First-principles data

rev-vdW-DF2 predicts that CH3N(a) → CH3(a) + N(a) on CoSi2(110)-Co/Si has a C-N distance in the transition state (breaking bond) of 2.00 Å, a magnitude of the transition state's imaginary frequency (rigid slab) of 594 cm-1, a net Bader charge on the adsorbate in the transition state of -1.62 e and a zero-point correction to the forward barrier of -0.11 eV.

LDA predicts that polar orthorhombic ZrO2 (space group 29) with cation-site Y at 6.25% and compensating O vacancies on 1.56% of the O sublattice ((001) film at +2% biaxial strain, one quasi-random Zr30Y2O63 cell, uniform polarization reversal with oxygen crossing the cation planes, through Pbcm) (remark: the same calculation in r2SCAN+rVV10 missed its lab check; real films switch at far lower fields) has an intrinsic coercive field from the path's steepest slope (forward) of 14.7 MV/cm and an intrinsic coercive field from the path's steepest slope (backward) of 13.9 MV/cm.

r²SCAN+rVV10 predicts that the etch step (*O)2SiCl2 + HF(g) → (*O)SiCl2F + *OH (HF breaking the Si-O back bond) on α-quartz SiO2(0001) with 9.7 geminal silanols per nm² (1.44 nm² cell) has a Si-F distance at the transition state (a bond that the reaction forms) of 1.95 Å, a O-H distance at the transition state (a bond that the reaction forms) of 1.07 Å, a F-H distance at the transition state (a bond that the reaction breaks) of 1.32 Å, a Si-O distance at the transition state (a bond that the reaction breaks) of 1.76 Å and a lower bound on the transition state's imaginary frequency of 373 cm-1.

r²SCAN+rVV10 predicts that initially bare bixbyite In2O3(111), after replacing 6.8 O per nm² by S (1.78 nm² cell) (remark: from a provisional projection) has a mean S-In ICOHP (added S bonded to 3 In) of -4.27 eV and a mean S-In bond order ICOBI (added S bonded to 3 In) of 0.66.

r2SCAN predicts that an O atom (of a hydroxyl; neighbours Zn at 1.96 Å (which has 4 O), Zn at 2.01 Å (4 O), In at 2.36 Å (5 O); H at 0.980 Å; 0.98 Å from the defect) at interstitial H (charge +1; as a hydroxyl; nearest metals Zn at 2.3 Å, Zn at 2.4 Å, Zn at 2.5 Å, Zn at 2.6 Å and In at 2.7 Å) in non-crystalline In–Ga–Zn oxide with [In]:[Ga]:[Zn] = 1:1:4 (remark: not checked against measurements; a learned potential made the glass; without the cell's charged background, about 0.2 eV higher per unit of positive charge; with the core hole its sign may differ) has an initial-state O 1s binding-energy shift (relative to its element's mean in the defect-free film) of 1.24 eV and an initial-state O 1s binding-energy shift (relative to the same atom without the defect) of 1.88 eV.

HSE06 on r²SCAN+rVV10 geometries predicts that ZnO with 41.7% cation-site Be doping in the layered-hexagonal (h-BN-type) phase, layers held planar (stress-free, one quasi-random Zn28Be20O48 cell) (remark: not checked against measurements) has a highest filled level relative to the wurtzite phase's (aligned at the anions) of 0.01 eV and a lowest empty level relative to the wurtzite phase's (aligned at the anions) of -0.06 eV.

harmonic transition-state theory on RPBE//rev-vdW-DF2 predicts that the reaction Ni(Cp)* + O* → Ni* + cyclo[CH(O)CHCHCHCH]* on Ni(111) (remark: the path may rise further; only an estimate, as no saddle converged) has a log10 of the forward rate constant in s⁻¹ (200 °C, per site at unit coverages) of -12.1, a log10 of the forward rate constant in s⁻¹ (300 °C, per site at unit coverages) of -8.1, a log10 of the forward rate constant in s⁻¹ (400 °C, per site at unit coverages) of -5.2 and a log10 of the backward rate constant in s⁻¹ (300 °C, per site at unit coverages) of 9.2.

HSE06 gives the Mg_Si defect in β-Si3N4 in P63/m (in its lowest form at each charge) (remark: not checked against measurements) a lowest principal value of the elastic dipole (positive if it expands the crystal) (charge -2, Fermi level at the valence band top) of 11.5 eV, a middle principal value of the elastic dipole (positive if it expands the crystal) (charge -2, Fermi level at the valence band top) of 17.7 eV and a highest principal value of the elastic dipole (positive if it expands the crystal) (charge -2, Fermi level at the valence band top) of 19.8 eV.